DFT results

r2SCAN+rVV10//rev-vdW-DF2 gives the reaction HCOOH* → COOH* + H* on Ru(0001) precovered with 2.9 TMM per nm² (1.02 nm² cell, tmm: trimethylenemethane) (remark: the same calculation in rev-vdW-DF2 missed its lab check on clean surfaces' barriers; the barrier may be far too high, as the top wasn't joined to the reactant; no saddle, as the path falls straight to the products) an energy barrier of the proposed pathway from the adsorbed reactant of 0.57 eV and a highest energy on the proposed pathway, referenced to products adsorbed on separate slabs of 1.02 eV.
optB88-vdW//rev-vdW-DF2 predicts that the reaction Al(Me-amd)(CH3)2* → Al(CH3)2* + Me-amd* on Al/Cu-terminated η2-CuAl(001) (axes b < c < a) (Me-amd: N,N'-dimethylacetamidinate) (remark: the same calculation in rev-vdW-DF2 missed its lab check; no saddle was found on the path) has an energy barrier of the proposed pathway from the adsorbed reactant of 0.42 eV and an E_max of the proposed path vs. gas-phase reactant of -1.70 eV.
optB88-vdW//rev-vdW-DF2 predicts that the reaction Ni(CH3CH(CH2)NC(CH3)NCH(CH3)CH3)(iPr-amd)* → Ni(iPr-amd)* + CH3CH(CH2)NC(CH3)NCH(CH3)CH3* on Ni/Si-terminated NiSi(010) (axes b < a < c) (iPr-amd: N,N'-diisopropylacetamidinate) (remark: the same calculation in rev-vdW-DF2 missed its lab check; the surface itself rearranges; no saddle, as the path falls straight to the products) has an energy barrier of the proposed pathway from the adsorbed reactant of 0.07 eV.
optB88-vdW//rev-vdW-DF2 gives the reaction Co(tmeda)* → Co* + tmeda* on Si-terminated CoSi2(111) precovered with 2.7 Co per nm² (1.12 nm² cell, tmeda: tetramethylethylenediamine) (remark: the same calculation in rev-vdW-DF2 missed its lab check on clean surfaces' barriers; the barrier may be far too high, as the path may not begin at the reactant's lowest pose; the barrier may be far too high, as the top wasn't joined to the reactant; no saddle, as the path falls straight to the products) an energy barrier of the proposed pathway from the adsorbed reactant of 0.97 eV and a highest energy on the proposed pathway, referenced to products adsorbed on separate slabs of 0.92 eV.